Simulation summary

At the DFT-PBE level, LaPd3Se4 (space group Pm-3n) ((110) in-plane biaxial strain of +0.75%) shows an E_strained − E_unstrained of 0.809 meV/atom and an avg. in-plane stress (+ = tension) of 0.782 GPa.
According to PET-MAD-S 1.6 (machine-learned potential), potassium yttrium tetrafluoride (space group R-3m) (uniaxial strain ∥ [11-20]: -2.4%) has an E_strained − E_unstrained of 2.424 meV/atom and a uniaxial stress (+ tensile, − compressive) of -2.050 GPa.
According to MACE-MPA-0 (machine-learned potential), TaWN2 (space group Imm2) (+2.25% shear strain between [100] and [001]) has an E_strained − E_unstrained of 2.250 meV/atom and a shear stress component of 3.086 GPa.
According to DFT-PBEsol, Pb2HfZrO6 (space group I4mm) (-1% biaxial strain in the (110) plane) has an E_strained − E_unstrained of 2.891 meV/atom and an avg. in-plane stress (+ = tension) of -3.080 GPa.